Simulation summary

Within DFT (LDA), NaAgCl2 [P-3m1] is found to have a CBM effective mass of 0.37 m0.
Within DFT-PBE, GaAl3O6 [R3] (+1.2% (0001) biaxial strain) is found to have a CBM effective mass of 0.35 m0.
Within DFT-PBEsol, Sn2S3Se [Ima2] (+2% (001) biaxial strain) is found to have a CBM effective mass of 0.39 m0.
Within DFT-r2SCAN, Mg4As2O9 [P-3] (P = 2 GPa) is found to have a CBM effective mass of 0.40 m0.
LaAl3O6 [P3m1] was studied in DFT-PBEsol, where its CBM effective mass equals 1.52 m0.
Within rev-vdW-DF2, CdZn3Te4 [P-43m] is found to have a CBM effective mass of 0.06 m0.
When GaP (F-43m) is measured, the electron mass is 0.254 m_e (n-type, cyclotron mass, B along [100], pulsed-field cyclotron resonance). Within GLLB-SC, zinc-blende GaP [F-43m] is found to have a CBM effective mass of 0.32 m0.
As measured, unstrained CdS (P63mc) has an electron mass of 0.21 m_e (average weighted mass). Within DFT-PBEsol, wurtzite CdS (ε_biax = +2.4% in the (11-20) plane, all other strains zero) is found to have a CBM effective mass of 0.11 m0.
HfTi3O8 [P2] (+2% (001) biaxial strain) was studied in DFT-PBE (remark: doubtful), where its CBM effective mass equals 3.30 m0.
LiScO2 [Pnma] was studied in DFT-PBEsol, where its CBM effective mass equals 1.29 m0.
Within DFT-PBE, CdZnTe2 [P-4m2] is found to have a CBM effective mass of 0.06 m0.
PbZrO3 [Pnma] (+3% uniaxial strain along [010]) was studied in DFT-PBEsol, where its CBM effective mass equals 0.40 m0.